Q: What does PBEsol give for Pd₅NiBa₃ [Imm2]?
A: The bulk modulus B is 89 GPa.

Q: What does r2SCAN give for Tc₂Bi₂O₇ [Ima2]?
A: The E_f is -1.5 eV atom⁻¹.

Q: What does r2SCAN give for the (0001) surface of MnGaPo2 [P-3m1] (no spin)?
A: The surface energy per unit area is 0.0 J/m^2.

Task: estimate the r2SCAN+rVV10 result for Sn₂TiAs₄ [C2/m].
Answer: net magnetization 0.0 μB per atom

Q: What does r2SCAN give for Ba3Sb2P4 [P21/c]?
A: The cell volume per atom is 31 A^3/atom.

Q: What does r2SCAN give for Zr₃C₂Sb [P6₃/mmc]?
A: The calculated band gap Eg is 0.0 eV.

Task: estimate the r2SCAN result for Pd₃Fe₂Si [P4/mmm].
Answer: density ρ 9.22 g/cm^3, formation energy ΔEcp relative to the most competing phases 238 meV atom⁻¹, cohesive energy (E_coh) 4.55 eV atom⁻¹ and density of states at the Fermi level 0.63 per eV per atom

Q: What does r2SCAN give for Al₄CaAs₄S [R-3m]?
A: The E_f is -0.7 eV atom⁻¹.

Task: estimate the r2SCAN result for the (310) surface of Ni5N [I4/m] (no spin).
Answer: WF 4.9 eV

Q: What does r2SCAN give for MnLaGe [P4/nmm]?
A: The density ρ is 6.45 g/cm^3 and the cohesive energy (E_coh) is 4.36 eV atom⁻¹.

Task: estimate the r2SCAN result for Na2AgSiO4 [C2/c].
Answer: density ρ 3.81 g/cm^3, formation energy ΔEcp relative to the most competing phases 74 meV atom⁻¹ and cohesive energy (E_coh) 4.51 eV atom⁻¹

Q: What does r2SCAN give for the (112) surface of FeCo3 [Immm]?
A: The surface energy per unit area is 2.7 J/m^2.